DFT results

| Compound | Theory | Remark | Result |
|---|---|---|---|
| amorphous Si91Zr9 oxide | r2SCAN+rVV10 | a learned potential made the glass; the cells have voids | density 2.44 g/cm³ |
| a-Ge0.39Sb0.28Se0.33 | r2SCAN+rVV10 | a learned potential made the glass | density 5.230 g/cm³; Young's modulus 33.489 GPa; mean coordination 3.110; mean bond length 2.582 Å; formation energy -0.021 eV/atom |